WSSe, sheet, +1.5% biaxial strain in its plane by Stillinger-Weber (force field) → energy relative to the unstrained cell 6.197 meV/atom, mean in-plane stress, positive in tension 2.143 N/m
In2GaYN4 (Pm), under 1.5 GPa by LDA → calculated smallest direct gap 0.763 eV
BaSrHf2O6 (P4/mmm) by PBEsol → mean electronic relative permittivity 4.581, long-wavelength refractive index (mean over directions) 2.140, birefringence (extraordinary less ordinary index) 0.001
NbMoAs2 (Pmm2), biaxial ε_∥ = +1%, (010) plane by PBEsol → longest distance from Mo to its first shell of neighbours 2.563 Å, strain normal to the (010) plane -0.799 %
Hf3GeO8 (P-42m), keeping the Hf3ZrO8 lattice by PBEsol (remark: doubtful: two programs disagree under PBEsol) → static dielectric constant 22
tetradymite-type Sb2SeTe2, biaxial ε_∥ = +2%, (0001) plane by PBE+D3(BJ) → lattice constant a 4.272 Å, lattice constant c 28.66 Å, density 6.353 g/cm³, mean distance to the nearest neighbour 3.006 Å, shortest distance from Sb to its first shell of neighbours 3.004 Å, longest distance from Sb to its first shell of neighbours 3.012 Å [lab value: unstrained Sb2SeTe2 (tetradymite type, R-3m): a = 4.188, c = 29.937 Å]
Cd2ZnS2Se (Imm2), biaxial ε_∥ = -0.8%, (010) plane by PBE → volume 25 Å³ per atom
antifluorite magnesium germanide by LDA → volume 21 Å³ per atom